Calculated properties

We ran r²SCAN on LiCePu₂S₄ (P2/m) and found that its N(E_F) with SOC is 0.70 per eV per atom.